Calculated properties

compound & symmetry & system & method & remark & result \\
\hline
baddeleyite-type HfO2 & - & N-H pair (N_O–H_i), O site with 3 Hf ligands, mean bond length 2.08 Å, net spin moment 1 μB when the charge is +3 and 0 μB when it is +2, metastable geometry at charge +3 & hybrid DFT (HSE06) & it has rearranged away from the named sites; one charge is never the lowest (negative U); the pair isn't bound at some charges; the host also self-traps holes; from an extrapolated curve; such barriers missed their lab check, and real ones can be far lower & Marcus barrier for hole capture in charge state +2 0.12 eV \\
diamond cubic Si & Fd-3m & Se on Si's site next to a vacancy of Si, net spin 2 μB at charge 0 and 1 μB at charge -1 & DFT (r2SCAN) & the spin is unsure; one charge would lose its carrier to a band; from an extrapolated curve; such barriers missed their lab check, and real ones can be far lower & Eb (Marcus), electron capture, q = 0 0.06 eV; classical thermal barrier for hole capture from the 1D configuration-coordinate model, starting charge state -1 1.04 eV; Marcus barrier for hole capture in charge state -1 0.77 eV \\
GaN & - & Si-vacancy pair (Si_Ga–Vac_N), spin-polarized, total moment 1 μB at charge state +3 and 0 μB at charge state +2, not the lowest-energy structure but a metastable one at charge state +3 & hybrid DFT (HSE06) & one charge is never the lowest (negative U); the pair isn't bound at some charges; such barriers missed their lab check, and real ones can be far lower & Eb (Marcus), electron capture, q = +3 1.38 eV; classical thermal barrier for hole capture from the 1D configuration-coordinate model, starting charge state +2 0.19 eV; Marcus barrier for hole capture in charge state +2 0.18 eV \\
β-Si3N4 & P6_3/m, No. 176 & Mn replacing Si, spin state with total moment 2 μB for defect charge +1 and 3 μB for defect charge 0 & DD-r2SCAN & such barriers missed their lab check, and real ones can be far lower & Marcus barrier for hole capture in charge state 0 0.00 eV \\